Simulation summary

rhombohedral LiFe₃O₆ [R3] / r²SCAN+U / calculated density: 4.63 g/cm^3
Li2ZnS2 [P3m1] / HSE06 / calculated band gap E_g: 3.34 eV
orthorhombic Sr₂Si₅ [Amm2] / r2SCAN / calculated density: 3.34 g/cm^3 / energy above the convex hull of competing phases: 172 meV per atom / energy of cohesion: 4.04 eV atom⁻¹ / Fermi-level density of states: 0.40 per eV per atom
rhombohedral NaAgPdBr₆ [R3] / HSE06 / calculated band gap E_g: 1.43 eV
trirutile-type lithium hexafluorotitanate / r²SCAN+U / calculated density: 3.07 g/cm^3 / energy above the convex hull of competing phases: -52 meV per atom
monoclinic Te₃O₈ [C2] / r2SCAN / E_f: -0.96 eV atom⁻¹
TlInS2-II [R-3m] / r²SCAN+rVV10 / E_f: -0.71 eV atom⁻¹
orthorhombic Nd₃SbO₇ [Cmcm] / r²SCANh (remark: 4f moments left out) / magnetization M: 0.00 μ_B/atom
Y2Ga3 [Cmcm] / r2SCAN / bulk elastic modulus: 77 GPa
orthorhombic lithium iron nitride (Li₃FeN₂) [Ibam] / HSE06 / E_f: -0.50 eV atom⁻¹
orthorhombic silver difluoride (AgF₂) [Cmce] / r2SCAN / energy required to liberate one F₂ molecule: 3.25 eV per molecule / relative mass loss Δm/m_0 for the first F₂ release step: 8.7 %
Li2Mg5Ge3 [P3m1] / r2SCAN / G: 44.7 GPa / Young modulus: 104 GPa